Simulation summary

- ordered Ga0.25Al0.75P (space group P-43m), gold incorporated on the gallium sublattice, alloy with an ordered atomic arrangement: DD-RSH-CAM highest stable charge 1 e, lowest stable charge -2 e
- ordered Mg0.5Zn0.5Se (space group P-4m2), gold incorporated on the magnesium sublattice, alloy with an ordered atomic arrangement: r2SCAN+rVV10 with HSE06 band edges (remark: a further charge may be stable; this method missed its lab check) highest stable charge 0.00 e, lowest stable charge -1 e
- normal spinel magnesium aluminate, bismuth incorporated on the aluminum sublattice: r2SCAN with HSE06 band edges highest stable charge 2 e, lowest stable charge -3 e
- rhombohedral lanthanum aluminate (space group R-3c), tantalum incorporated on the aluminum sublattice: r2SCAN with HSE06 band edges (remark: a further charge may be stable) highest stable charge 2 e, lowest stable charge 1 e
- Aurivillius-phase SrBi2Ta2O9 (space group Cmc21), Si on Bi's site: r2SCAN with HSE06 band edges (remark: this method missed its lab check) highest stable charge 1 e, lowest stable charge 0.00 e
- zinc-blende cadmium telluride (space group F-43m), interstitial aluminum: hybrid DFT (HSE06) (remark: a lower state may be missing; a further charge may be stable; this method missed its lab check) highest stable charge 3 e, lowest stable charge 0.00 e
- ordered AlSb0.5As0.5 (space group P-4m2), oxygen incorporated on the arsenic sublattice, alloy with an ordered atomic arrangement: r2SCAN+rVV10 with HSE06 band edges (remark: a further charge may be stable; this method missed its lab check) highest stable charge 1 e, lowest stable charge -1 e
- Ga3AlP4 (space group P-43m), interstitial As, an ordered alloy: DD-RSH-CAM (remark: a lower state may be missing; a charge may not be stable; the guest may have taken a host atom's site; a further charge may be stable; this method missed its lab check) highest stable charge 3 e
- α-As2Te3 (space group C2/m), Cd on As's site, on the 4i site with 6 Te neighbours at a mean 2.87 Å: r2SCAN+rVV10 with HSE06 band edges (remark: this method missed its lab check) highest stable charge 0.00 e, lowest stable charge -1 e
- zircon-type ZrSiO4, interstitial palladium: hybrid DFT (HSE06) (remark: a further charge may be stable; a lower state may be missing; this method missed its lab check) highest stable charge 4 e
- yttrium aluminum garnet (YAG), gold incorporated on the yttrium sublattice: DD-RSH-CAM (remark: the carriers may be the host's own; a charge may not be stable) highest stable charge 2 e
- Ge4Se3S (space group P-1), H on Se's site, an ordered alloy, on the 2i site with 3 Ge neighbours at a mean 2.57 Å: r2SCAN+rVV10 with HSE06 band edges (remark: this method missed its lab check) highest stable charge 1 e, lowest stable charge -1 e
- ferroelectric LiTaO3 (space group R3c), Gd on Ta's site: hybrid DFT (HSE06) (remark: a charge may not be stable) highest stable charge 4 e
- orthorhombic antimony selenide (space group Pnma), potassium incorporated on the antimony sublattice, Wyckoff 4c, CN = 6 (Se), d_avg = 2.95 Å: r2SCAN+rVV10 with HSE06 band edges (remark: a further charge may be stable) highest stable charge 0.00 e, lowest stable charge -2 e
- cubic yttrium oxide, interstitial manganese: r2SCAN with HSE06 band edges (remark: a lower state may be missing) highest stable charge 4 e
- ordered Ga0.875Al0.125As (space group F-43m), carbon incorporated on the aluminum sublattice, alloy with an ordered atomic arrangement: hybrid DFT (HSE06) (remark: this method missed its lab check) highest stable charge 1 e, lowest stable charge -1 e
- Al7BN8 (space group Cm), Nb on Al's site, an ordered alloy, on the 4b site with 4 N neighbours at a mean 1.90 Å: r2SCAN with HSE06 band edges highest stable charge 2 e
- wurtzite cadmium selenide (space group P63mc), interstitial gold: hybrid DFT (HSE06) (remark: a lower state may be missing; a further charge may be stable; this method missed its lab check) highest stable charge 1 e, lowest stable charge 0.00 e
- inverse spinel zinc orthostannate (space group P4122), selenium incorporated on the oxygen sublattice, occupying Wyckoff position 8d, a site with 3 Zn and 1 Sn contacts averaging 2.04 Å: r2SCAN with HSE06 band edges (remark: a further charge may be stable) highest stable charge 4 e, lowest stable charge 0.00 e
- cubic dysprosium oxide, interstitial silver: DD-RSH-CAM (remark: a lower state may be missing; the carriers may be the host's own; a charge may not be stable; a further charge may be stable; this method missed its lab check) highest stable charge 3 e
- Sb_Se in free-standing monolayer 1T-ZrSe2: hybrid DFT (HSE06) (remark: a further charge may be stable) highest stable charge 2 e, lowest stable charge -1 e
- ordered Mg0.75Cd0.25Te (space group P-43m), iridium incorporated on the magnesium sublattice, alloy with an ordered atomic arrangement: DD-RSH-CAM highest stable charge 2 e, lowest stable charge -1 e
- MgZn7Se8 (space group F-43m), Ru on Mg's site, an ordered alloy: r2SCAN with HSE06 band edges highest stable charge 2 e, lowest stable charge -1 e
- BiSbTe3 (space group P2/m), Cd on Bi's site, an ordered alloy: r2SCAN+rVV10 with HSE06 band edges (remark: this method missed its lab check) highest stable charge 0.00 e, lowest stable charge -1 e
- ordered PbZr0.5Ti0.5O3 (space group R3m), ruthenium incorporated on the zirconium sublattice: DD-RSH-CAM (remark: a charge may not be stable; a further charge may be stable) highest stable charge 4 e
- ordered Mg0.5Zn0.5O (space group Pmc21), interstitial boron, alloy with an ordered atomic arrangement: DD-RSH-CAM (remark: a lower state may be missing; a further charge may be stable; this method missed its lab check) highest stable charge 3 e, lowest stable charge 0.00 e
- ordered GeSe0.25S0.75 (space group P-1), erbium incorporated on the germanium sublattice, ordered-alloy cell, site 2i, S coordination number 3, mean interatomic distance to these S atoms 2.44 Å: DD-RSH-CAM (remark: a further charge may be stable; this method missed its lab check) highest stable charge 1 e, lowest stable charge 0.00 e
- ordered In0.75Al0.25As (space group P-43m), platinum incorporated on the indium sublattice, alloy with an ordered atomic arrangement: hybrid DFT (HSE06) highest stable charge 1 e, lowest stable charge -1 e
- HfZrO4 (space group Cmmm), Re on Zr's site: r2SCAN with HSE06 band edges highest stable charge 3 e
- galena (PbS) (space group Fm-3m), La on Pb's site: hybrid DFT (HSE06) (remark: a further charge may be stable; this method missed its lab check) highest stable charge 1 e, lowest stable charge 0.00 e